Computed values

C54 TiGe2 (space group Fddd, no. 70), ε_biax = -0.5% in the (010) plane by DFT (PBEsol) -> density of states within about 0.2 eV of the Fermi level 0.355 states/eV per atom, energy relative to the unstrained cell 0.905 meV/atom, mean in-plane stress, positive in tension -1.889 GPa